Calculated properties

DFT (LDA) gives Ga2MgSSeTe2 (space group P1, No. 1) (remark: doubtful: it includes the strain energy of another functional's geometry) a formation energy of -0.6 eV per atom. MACE-MPA-0 (machine-learned potential) predicts that Mn2Fe4Al3In3 (space group I4/mmm) has a formation energy of 0.1 eV per atom. DFT-HSE06 predicts that LaTiBiO6 (space group P312) has a formation energy of -2.4 eV per atom. DFT (LDA) gives Ge2HfTi2V (space group P-4m2, No. 115) a formation energy of -0.5 eV per atom. DFT-r2SCAN gives LuN2Nb (space group P6_3/mmc, No. 194) a formation energy of -1.8 eV per atom. DFT (LDA) gives Na2PbSe2 (space group P-3m1, No. 164) (remark: doubtful: it includes the strain energy of another functional's geometry) a formation energy of -0.8 eV per atom. PET-MAD-S 1.6 (machine-learned potential) predicts that Cl2F4ScTl (space group C2/m, No. 12) has a formation energy of -2.6 eV per atom. DFT-r2SCAN predicts that Na2OP2Pt2S7 (space group Cm, No. 8) has a formation energy of -0.8 eV per atom. DFT (LDA) gives InSe2Y (space group R-3m, No. 166) (remark: doubtful: it includes the strain energy of another functional's geometry) a formation energy of -1.3 eV per atom. MS-PBEl predicts that Cs2S4ScY (space group P-3m1, No. 164) has a formation energy of -1.8 eV per atom. DFT-PBEsol gives AlMgPd2 (space group Fm-3m, No. 225) a formation energy of -0.8 eV per atom. r2SCAN+rVV10 gives GaGe2SbSe5 (space group P3m1) a formation energy of -0.3 eV per atom.